Calculations on the fragmentation of gaseous RuCl(NH2) into RuCl and NH2⁻ upon electron capture with ωB97M-V//ωB97X-D3(BJ) (remark: not checked against measurements) yield a thermochemical threshold E_th(0 K) of 2.24 eV.
With CCSD(T)//ωB97X-D3(BJ), we obtain for the gas-phase dissociative electron attachment e⁻ + B(OEt) → B + OEt⁻ (remark: not checked against measurements) a thermochemical threshold E_th(0 K) of 4.54 eV.